Computed values

| Formula | Space group | Case | Method | Remark | Result |
|---|---|---|---|---|---|
| bond scission in HCOOH* to give HCO* and OH* on Mo(110) with a pre-existing PF$_{3}$ adlayer of density 3.6 nm⁻² | - | supercell area of 1.12 nm² | rev-vdW-DF2 | this method missed its lab check on clean surfaces' barriers; any barrier to entering the layer is left out | apparent activation energy relative to the gas-phase reactant -1.56 eV |
| Mo$_{3}$Al | Pm$\bar{3}$n | Cr$_{3}$Si-type phase, stretched in the [111] direction under uniaxial stress conditions | r2SCAN | - | bond distance r_Mo–Al (bond with the largest elongation, ε$_{tensile}$ = 12.5%) 2.930 Å; bond distance r_Mo–Al (bond with the largest elongation, ε$_{tensile}$ = 15%) 2.966 Å; bond distance r_Mo–Al (bond with the largest elongation, ε$_{tensile}$ = 17.5%) 3.003 Å; bond distance r_Mo–Al (bond with the largest elongation, ε$_{tensile}$ = 20%) 3.039 Å; bond distance r_Mo–Al (bond with the largest elongation, ε$_{tensile}$ = 22.5%) 3.076 Å; bond distance r_Mo–Al (bond with the largest elongation, ε$_{tensile}$ = 25%) 3.112 Å |
| Si4O5N2 on Si(001) | - | Si atom (bonded to 1 H at 1.50 Å and 3 Si at 2.32 to 2.36 Å; 4.6 Å from the defect's centre; 0.9 Å into the Si from the interface) at interstitial H (charge +1; 1.3 Å into the Si from the interface) in a stack | PBEsol ΔSCF on HSE06 geometries | atoms' shifts narrowly missed their lab check; one small model of the interface; the frozen core made Si's shifts 12% too large in test molecules | silicon 2p core-electron binding energy relative to its average inside the Si with the defect absent 0.15 eV; initial-state contribution to the Si 2p core-level shift relative to the mean line position inside the defect-free Si -0.12 eV; final-state contribution to the Si 2p core-level shift relative to the mean line inside defect-free Si 0.27 eV |
| ordered Hf$_{0.5}$Zr$_{0.5}$O$_{2}$ | P$\bar{1}$ | K replacing Hf (K$_{Hf}$), alloy with ordered site occupancies | DD-RSH-CAM | a charge may not be stable | (+1/0) level relative to the valence band maximum 2.00 eV; donor ionization energy (+1/0) 4.53 eV; acceptor ionization energy (0/−1) 2.02 eV; (0/−1) level's depth below the conduction band minimum 4.50 eV |
| the reaction Ir(hfac)(CO)2* → Ir(CO)2* + hfac* on Ir(211) precovered with 7.7 NH per nm² | - | 1.82 nm² cell, hfac: hexafluoroacetylacetonate | harmonic transition-state theory on r2SCAN+rVV10//rev-vdW-DF2 | the same calculation in rev-vdW-DF2 missed its lab check on clean surfaces' barriers; an adsorbed state may be short-lived; it may split as it lands; the barrier may be far too high, as the path may not begin at the reactant's lowest pose; DFT didn't follow the whole path; may be too fast, as any rise to the separated fragments isn't counted | log10 of the forward rate constant in s⁻¹ at 200 °C 4.5; log10 of the forward rate constant in s⁻¹ at 300 °C 6.2; log10 of the forward rate constant in s⁻¹ at 400 °C 7.3 |
| Br atom transfer from adsorbed SiBr$_{2}$CH$_{3}$ to the Si-terminated Mo$_{5}$Si$_{3}$(110) surface, leaving SiBrCH$_{3}$* | - | - | RPBE//rev-vdW-DF2 | not checked against measurements | reaction energy relative to isolated adsorbed species, without coadsorbate interactions -0.92 eV |
| MoO2Cl2 adsorbed on bare WC(0001), ending in W | - | coverage 1.14 per nm², intact | r2SCAN+rVV10 | partly dissociated, with a bond stretched by over 18%; at best metastable, as a reacted form is lower in r2SCAN+rVV10 | E$_{def}$,surf 0.43 eV; molecular deformation energy on adsorption 4.35 eV; interaction term of the adsorption energy, with adsorbate and surface in their deformed geometries -9.20 eV; change in nonlocal dispersion energy on adsorption -0.66 eV; adsorption ΔZPE 0.02 eV; highest harmonic vibrational frequency of the adsorbate 721 cm^-1 |
| pseudomorphic Al0.25Ga0.75N on GaN(0001) | - | N atom (bonded to 4 Ga at 1.95 to 2.00 Å; 3.1 Å from the defect's centre; 6.2 Å into the GaN from the interface at the N face (000-1) of GaN) at an N vacancy (charge 0; spin moment 1 μB; 6.2 Å into the GaN from the interface at the N face (000-1) of GaN) in a stack | PBEsol ΔSCF on HSE06 geometries | atoms' shifts narrowly missed their lab check; one small model of the interface; the alloy is an ordered stand-in; the mean of any spin-split line | N 1s BE shift vs. the same atom without the defect 0.00 eV |
| gas-phase ion-pair formation e⁻ + Mo(vtms)(CO)4 → Mo(vtms)(CO)3⁻ (rearranged) + CO⁺ + e⁻ | - | vtms: vinyltrimethylsilane | PBE0-D3(BJ)//ωB97X-D3(BJ) | not checked against measurements; a structure keeps a stray imaginary mode | reaction threshold energy from thermochemistry at 0 K 13.92 eV |
| reaction Al(dmap)(CH3)2* → Al(CH3)2* + dmap* on Ni(111) | - | dmap: 1-dimethylamino-2-propoxide | RPBE//rev-vdW-DF2 | this method puts whole depositions too far uphill; a pose with a barely broken bond is lower | reaction energy relative to isolated adsorbed species, without coadsorbate interactions 0.44 eV |
| O vacancy with added H and F near the interface of nitrided SiO2 on the polar faces of 4H-SiC | - | nitrided a-SiO$_{2}$ on 4H-SiC(0001), Si face, interface 1, 0.9 Å into the SiO$_{2}$ | HSE06 | one site in one model | total spin moment in charge state +2 0.00 μ_B |
| rutile SnO$_{2}$ | - | Os replacing Sn (Os$_{Sn}$), total spin moment of 0 μB in the +2 charge state and 1 μB in the +1 charge state, with a metastable structure in the +1 charge state | DD-r2SCAN + one-dimensional multiphonon theory with HSE06 coupling | a lower electronic state was found; other routes probably dominate; depends on where the coupling is taken; such values missed their lab check badly, and real capture can be far faster | electron-capture cross section of the +2 charge state at 300 K, direct multiphonon process 3.4e-24 cm² |
| diamond (C) | - | Sn–C complex (Sn$_{C}$–C$_{i}$), charge -2, Cs symmetry, local vibrational mode: the 2nd highest of 6 found about its light atoms | RPBE at r2SCAN's lattice | the defect has a further local mode, which wasn't calculated | harmonic vibrational frequency 1640 cm^-1 |
| a single Pt adatom on Ag(111) under 3% of biaxial compression | - | - | PBEsol | not checked against measurements | lowest-barrier direction's hop activation energy 0.040 eV |
| clean NiAl(110) | - | ordered monolayer of the thiol C8H18S (R-SH → RS* + ½ H2, R = octyl), 4.33 × 10¹⁴ molecules/cm², 1 per cell | rev-vdW-DF2 | not checked against measurements | ΔE$_{rxn}$ per molecule (vs uncoated surface + gas, negative if favourable) -1.75 eV; areal reaction energy ΔE/A (uncoated surface and gas as reference, ΔE < 0 favorable) -7.6 eV/nm²; bare-substrate work function 4.97 eV |
| Re atom dissolved interstitially in amorphous W$_{64}$B$_{20}$N$_{16}$ | - | relaxation started from the biggest holes in the network, averaged over sites | r2SCAN | a learned potential made the glass | Q$_{B}$(Re), relaxed site -0.01 e; volume assigned to rhenium at rest by Bader partitioning of the charge density 15.6 Å3; magnetic moment of Re at its equilibrium site 0 μ_B; shortest interatomic distance from Re after relaxation 2.04 Å |